Computed values

free-standing 2H-WSe₂ monolayer with an adsorbed Mn atom by r2SCAN+rVV10 (remark: not checked against measurements) => formation energy when neutral (from α-Mn) 2.79 eV
vanadium on Ti's site in free-standing monolayer TiS3 by HSE (remark: a hybrid suits the metal reservoir poorly; not checked against measurements) => formation energy when neutral (from bcc V and hcp Ti) 1.15 eV
substitutional Mg on the B site next to V_N in suspended monolayer h-BN by rev-vdW-DF2 (remark: depends on the cell's size; a lower bound, as the guest's own compounds aren't counted; not checked against measurements) => formation energy when neutral (B-rich, with Mg from hcp Mg) 5.15 eV, formation energy when neutral (N-rich, with Mg from hcp Mg) 5.15 eV
carbon-for-tellurium substitution paired with a neighbouring tellurium vacancy within the same tellurium sublayer of free-standing 1L 2H-MoTe₂ by r2SCAN+rVV10 (remark: a lower bound, as the guest's own compounds aren't counted; not checked against measurements) => formation energy when neutral (Mo-rich, with C from graphite) 4.38 eV, formation energy when neutral (Te-rich, with C from graphite) 5.04 eV
S-substitutional Ni in freestanding ML 1T-HfS₂ by rev-vdW-DF2 (remark: a lower bound, as the guest's own compounds aren't counted; not checked against measurements) => formation energy when neutral (Hf-rich, with Ni from fcc Ni) 1.28 eV, formation energy when neutral (S-rich, with Ni from fcc Ni) 3.64 eV
substitutional carbon pair on neighboring S sites in opposite sublayers of substrate-free monolayer MoS₂ (2H phase) by rev-vdW-DF2 (remark: a lower bound, as the guest's own compounds aren't counted; not checked against measurements) => formation energy when neutral (Mo-rich, with C from graphite) 4.40 eV, formation energy when neutral (S-rich, with C from graphite) 7.08 eV